First-principles data

## As2Ga4InSb3 (#119)
MACE-MPA-0 (machine-learned potential) results
B_0: 48 GPa

## LaCe3Pt16In4 (P-43m)
MACE-MPA-0 (machine-learned potential) results
B_0: 156 GPa